rock-salt VC (space group Fm-3m), at 6 GPa
functional: PBEsol
remark: without LO-TO splitting
highest phonon wavenumber at q = 0 (without LO–TO splitting): 588 cm^-1

trigonal ordered GaP0.25As0.25Sb0.5 (space group P3m1)
functional: PBEsol
wavenumber of the lowest-lying optical phonon at the Brillouin zone centre (negative if imaginary): 33.45 cm^-1

NaTlO (space group P63mc), +1% biaxial strain in the (0001) plane
functional: PBEsol
theoretical E_g^dir: 1.500 eV

monoclinic Sn2SiC (space group Cm)
functional: WC
density of states N(E) averaged over approximately E_F ± 0.2 eV: 0.162 states/eV per atom